{"formula": "electron-impact fragmentation of SF2Cl gas into the cation SF2⁺ and the atomic anion Cl⁻", "xc": "PBE0-D3(BJ)//ωB97X-D3(BJ)", "remark": "not checked against measurements", "thermochemical threshold energy at 0 K [eV]": 7.71}
{"formula": "Co (cobalt)", "sg": "Fm-3m, cubic", "case": "freestanding nanowire (growth direction [100], diameter 0.48 nm), 6 atoms per repeat", "xc": "GGA-PBEsol", "remark": "this method missed its lab check on elements' work functions", "work function [eV]": 4.09}
{"formula": "gaseous Mn(C5H4tBu)2", "case": "from the crystal with space group P21/c, 2 formula units per primitive cell", "xc": "r2SCAN on an unrelaxed geometry taken from a crystal", "energy of the S = 3/2 state relative to the S = 1/2 state [kJ/mol]": 95, "energy of the S = 5/2 state relative to the S = 1/2 state [kJ/mol]": 152}
{"formula": "anatase TiO2 with 2 Al for Ti and 1 Mo for Ti in 16 formula units", "case": "lowest arrangement found, stress-free, space group P-4m2, the ideal anatase cell's axes a ≤ b", "xc": "GGA-PBEsol", "remark": "the same calculation in r2SCAN+rVV10 missed its lab check", "soft-mode frequency along a [cm-1]": 203, "soft-mode frequency along b [cm-1]": 203, "soft-mode frequency along c [cm-1]": 252, "soft-mode share of the ionic permittivity along a": 0.21, "soft-mode share of the ionic permittivity along b": 0.21, "soft-mode share of the ionic permittivity along c": 0.13}
{"formula": "4H-silicon carbide", "case": "tungsten substitutional on silicon, 4H polytype, charge -1, spin 3/2, on the hexagonal site of Si, about C3v symmetry, nucleus: Si with 4 C at 1.85 to 1.90 Å, 3.13 Å from the atom with the most spin, mean of 3 alike", "xc": "HSE06 hybrid DFT", "remark": "the isotropic part lacks core polarization", "principal ²⁹Si hyperfine value (smallest in size) [MHz]": -7.06, "principal ²⁹Si hyperfine value (middle in size) [MHz]": -7.10, "principal ²⁹Si hyperfine value (largest in size) [MHz]": -9.07}
{"formula": "NO on Ru(0001) with one hcp-hollow O per four surface Ru atoms in a (2×2) arrangement", "case": "coverage 0.99 per nm², intact", "xc": "rev-vdW-DF2", "shortest bond from adsorbate N to surface Ru [Å]": 1.76}
{"formula": "isolated O⁰–K⁰ atom pair", "case": "lowest electronic state found, relative to the separate atoms", "xc": "scalar-relativistic ωB97M-V", "remark": "not checked against measurements", "interaction energy (0.35 Å apart) [eV]": 998.1, "interaction energy (0.4 Å apart) [eV]": 726.6, "interaction energy (0.45 Å apart) [eV]": 547.3, "interaction energy (0.5 Å apart) [eV]": 418.1, "interaction energy (0.6 Å apart) [eV]": 237.6, "interaction energy (0.7 Å apart) [eV]": 132.4}
{"formula": "rutile cell of 8 TiO2 formula units with 2 Ti replaced with La and 2 H inserted interstitially", "case": "lowest arrangement found, stress-free, space group P-1", "xc": "r2SCAN+rVV10", "remark": "not checked against measurements; the rutile cell is probably only metastable; the rutile cell is partly reconstructed", "effective coordination number of La": 5.6, "largest displacement of La from its ideal site [Å]": 0.81, "largest displacement of O from its ideal site [Å]": 0.77, "mean bond length of H [Å]": 0.974, "shortest bond of H [Å]": 0.974, "effective coordination number of H": 1}
{"formula": "TaN(001)/a-HfO2/TaN(001) (+4.8 O/nm²)", "case": "O atom (bonded to 4 Hf at 2.06 to 2.56 Å; 3.8 Å into the amorphous HfO2 from the electrode's outer plane) in a stack", "xc": "r2SCAN ΔSCF", "remark": "atoms' shifts narrowly missed their lab check; one small model of the interface; the stack has a lower, rebuilt form; the oxide's binding energies are probably too high", "core-level O 1s binding energy (from the Fermi level, calibrated to one measured line) [eV]": 531.38}
{"formula": "a-InGaZnO4 (cooling rate 270 K/ps)", "case": "In atom (bonded to 6 O; to 5 O without the defect; 3.00 Å from the defect) at interstitial H (charge -1; as a hydroxyl; nearest metals In at 2.5 Å, In at 2.5 Å, In at 2.8 Å, Zn at 2.8 Å and In at 3.0 Å)", "xc": "LAK on r2SCAN geometries", "remark": "such values missed their lab check, which had only other elements; a learned potential made the glass; metals trap two of the electrons, and in HSE06 such forms are almost never as stable as charge +1", "quadrupole coupling C_Q of ¹¹⁵In [MHz]": 180}
{"formula": "single Si-for-Ta substitution 1.3 Å under the terminating Al plane of Al3Ta(110)", "case": "Si relaxes off the site", "xc": "rev-vdW-DF2", "remark": "this method missed its lab check on pure metals", "substitution energy (Si taken from solid Si, Ta returned to solid Ta) [eV]": 2.00, "segregation energy (from the like site 4.0 Å deep, negative if this site is favored) [eV]": -0.21}
{"formula": "polar orthorhombic (Pca21) Hf0.5Zr0.5O2 with Gd on 6.25% of the cation sites and compensating vacancies on 1.56% of the O sites", "case": "clamped to the polar phase's (111) plane at +1% biaxial strain, in its own lowest orientation, one quasi-random Hf15Zr15Gd2O63 cell", "xc": "r2SCAN meta-GGA", "remark": "not checked against measurements", "energy relative to the polar Pca21 film [meV per formula unit]": 0.0}
{"formula": "gaseous IrMeF3", "case": "name: trifluoro(methyl)iridium", "xc": "CCSD(T)//ωB97X-D3(BJ)", "remark": "not checked against measurements; a ground state's spin is unsure", "adiabatic ionization energy [eV]": 9.57, "vertical electron affinity [eV]": 3.28, "adiabatic electron affinity [eV]": 3.88}
{"formula": "sinoite (disilicon dinitride oxide)", "case": "defect pair of a carbon substitutional on nitrogen and an oxygen vacancy defect, charge +1, atom: N with 3 Si at 1.65 to 1.77 Å, 2.7 Å from the defect", "xc": "r2SCAN ΔSCF", "remark": "such values missed their lab check", "core-level N 1s binding-energy shift (relative to the perfect crystal) [eV]": 1.56, "initial-state part of the N 1s shift (relative to the perfect crystal) [eV]": 1.71, "final-state (screening) part of the N 1s shift (relative to the perfect crystal) [eV]": -0.15}
{"formula": "single Co atom on freestanding single-vacancy (SV) graphene, one C atom removed", "case": "where it lands", "xc": "r2SCAN+rVV10", "remark": "this method missed its lab check", "distance from the sheet's mid-plane [Å]": 1.05}
{"formula": "cluster of 4 Cu atoms on Ag(111)", "case": "lowest heaped or upright form", "xc": "r2SCAN+rVV10", "shortest Cu-Cu distance within the cluster [Å]": 2.35, "shortest distance to a surface Ag atom [Å]": 2.57, "net Bader charge on the cluster [e]": 0.14, "net Hirshfeld spin moment on the cluster [μB]": 0.0, "adhesion energy against the free cluster frozen in this shape (positive if bound) [eV]": 6.16}